Simulation summary

An O atom (bonded to 2 Ga and 1 Zn; to 1 In, 2 Ga and 1 Zn without the defect; 2.93 Å from the defect) at an O vacancy (charge 0; the missing O was bonded to 2 In and 1 Zn; nearest metals In at 2.1 Å, In at 2.2 Å, Zn at 2.5 Å, Zn at 2.8 Å and Zn at 3.6 Å) in amorphous InGaZnO4 of low density (4.75 g/cm³) was studied in DFT-r2SCAN (remark: such values missed their lab check; a learned potential made the glass), where its NQCC C_Q for ¹⁷O equals 4.40 MHz and its asymmetry parameter η of the electric field gradient tensor equals 0.40.